Simulation summary

M'-type yttrium tantalate
functional: DFT (r2SCAN)
bulk elastic modulus: 157 GPa